Formula & Symmetry & Method & Remark & Formation enthalpy [eV per atom] & expt. \\
\hline
Ba3PbW2O6F8 & P1 & r²SCAN & - & -3.22 & - \\
CoMoGe & Pnma & r²SCAN & - & -0.08 & - \\
SnBr$_2$ & P4$_2$/mnm & revTPSS & doubtful: it includes the strain energy of another functional's geometry & -0.85 & SnBr2 (Pnma): formation enthalpy -63.6 kcal/mol (single crystal, 298 K) \\
V$_3$HfS$_5$Te$_3$ & P3m1 & rev-vdW-DF2 & - & -0.81 & - \\
BaCa2Cu2Al2 & R-3m & PBEsol & - & -0.11 & - \\
InB$_4$P$_4$Sb & Imm2 & mBEEF & doubtful: it includes the strain energy of another functional's geometry & -0.01 & - \\
Ag7AuAl2Sb & Cm & MACE-MPA-0 (machine-learned potential) & - & -0.06 & - \\
GaAu$_2$ & Fm$\bar{3}$m & BLYP & - & -0.04 & - \\
VLiKF$_6$ & P312 & PBEsol & - & -2.85 & - \\
Pb$_2$In$_8$AsP$_3$ & Pm & r²SCAN & - & -0.12 & - \\
Fe$_3$Ir$_4$Co & I4/mmm & rev-vdW-DF2 & doubtful: it includes the strain energy of another functional's geometry & -0.02 & - \\
In2Ga2NSb3 & P4mm & HSE06 & doubtful: it includes the strain energy of another functional's geometry & 0.32 & - \\